- C₁₄H₂₈CoN₂O₁₂ (space group P1̄, #2): r2SCAN+U+rVV10 band gap pressure coefficient -104 meV/GPa, calculated slope of E_g versus the natural logarithm of volume 1.92 eV, calculated hydrostatic deformation potential of the lowest direct gap (dE/d ln V) 1.75 eV, volume dependence of the magnetic moment, ∂ln m/∂ln V 0.00, bulk modulus under hydrostatic loading 18.4 GPa
- AgIn5Se4S4 (space group P-42m): r2SCAN+rVV10 band gap pressure coefficient 19.4 meV/GPa, calculated slope of E_g versus the natural logarithm of volume -0.65 eV, calculated hydrostatic deformation potential of the lowest direct gap (dE/d ln V) -0.25 eV, bulk modulus under hydrostatic loading 33.7 GPa
- H6 Ir1 Na2 O6 (space group P1̄, #2): r2SCAN+rVV10 band gap pressure coefficient -21.4 meV/GPa, calculated slope of E_g versus the natural logarithm of volume 0.79 eV, calculated hydrostatic deformation potential of the lowest direct gap (dE/d ln V) 0.55 eV, volume dependence of the magnetic moment, ∂ln m/∂ln V 0.07, bulk modulus under hydrostatic loading 36.8 GPa
- BeSnAsP (space group I212121): DFT (r2SCAN) band gap pressure coefficient -22.7 meV/GPa, calculated slope of E_g versus the natural logarithm of volume 1.67 eV, calculated hydrostatic deformation potential of the lowest direct gap (dE/d ln V) 1.92 eV, bulk modulus under hydrostatic loading 73.4 GPa